HSE06 ΔSCF on r2SCAN+rVV10 geometries run on hydroxylated (0001) surface of wurtzite ZnO with 5.6 bridging OH groups per nm², surface Zn atom (bonded to 5 O, and to Cl of the adsorbate; 0.9 Å below the adsorbate-free surface's top heavy atom) beside intact adsorbed AlCl3, surface coverage 0.92 nm⁻² (remark: its lab check passed, but had no case like this; the slab has an unscreened polarization field; partly dissociated, with a bond stretched by over 18%; the slab's own field lowers the top's lines by roughly 0.2 eV against the substrate's; at best metastable, as a reacted form is lower; a bond of the surface opens) finished: zinc 2p3/2 core-electron binding energy shift (ΔCEBE) from the same level in the substrate = 0.11 eV